First-principles data

- hexagonal MoRe6Co in P-6m2, hexagonal, biaxial ε_∥ = +2%, (11-20) plane: DFT (PBE) calculated band gap 0.00 eV
- tetragonal Zr2Ge2SeO in P4mm, tetragonal: HSE06 hybrid DFT calculated band gap 0.00 eV